Calculations on La2TlN [Cmcm] with DFT-r2SCAN yield a net magnetization of 0.00 μB per atom.
Calculations on calcium perrhenate [P-3m1] with DFT-r2SCAN yield a net magnetization of 0.00 μB per atom.
Calculations on the MgB2C2(001) surface [I4/mcm] with DFT-r2SCAN (remark: may be polar) yield a surface energy of 1.63 J m-2.
Calculations on a neutral Ge vacancy in CaGe4O9 [C2] with DFT-r2SCAN yield a change in total cell magnetization due to one vacancy of 0.00 μB.
Calculations on the Sr2Pb(AsO4)2(10-11) surface [R-3m] with DFT-PBEsol (remark: perhaps lowered by a distortion) yield a surface energy of 0.91 J m-2.
Calculations on the Cu2SiSeS2(100) surface [Imm2] with RPBE yield a RPBE ΔE_ads(*C) of 4.00 eV.
Calculations on the Ti3TaIn2C2(01-11) surface [P3m1] with r2SCAN+rVV10 yield a surface energy of 2.32 J m-2.
Calculations on BeCN2 [I-4m2] with r2SCAN+rVV10 yield a theoretical density of 2.17 g/cm3, a decomposition energy (negative if stable) of 73 meV/atom and a crystal binding energy relative to isolated atoms of 5.87 eV per atom.
Calculations on potassium tetraperoxoniobate(V) [I-42m] with DFT-r2SCAN yield an area fraction of {001} facets in the Wulff shape of 8 %.
Calculations on the HfPtZn(101) surface [Pnma] with DFT-PBEsol yield a surface energy of 1.63 J m-2.
With r2SCAN+rVV10, we obtain for the BiTeSe(20-1) surface [C2/m] a surface energy of 0.21 J m-2.
Calculations on Ag2Cd3Cl8 [C2/m] with r2SCAN+rVV10 yield a net magnetization of 0.00 μB per atom.
With r2SCAN+U, we obtain for the (001) surface of Ra2VO4 [I4/mmm] an E_ads(H) on an anion of -0.03 eV.
Calculations on Mg18Zn17SnSe18S18 [P3m1] with r2SCANh yield a calculated fundamental gap including spin–orbit effects of 1.85 eV, a theoretical density of 3.67 g/cm3 and a decomposition energy (negative if stable) of 45 meV/atom.
Calculations on SrCa3Mg4Si8O24 [P2] with DFT-r2SCAN yield a shear modulus of 74 GPa and a Young's modulus of 183 GPa.
Calculations on the LaAuS2(110) surface [Pbcm] with DFT-r2SCAN yield a valence band maximum below the vacuum level of 5.70 eV.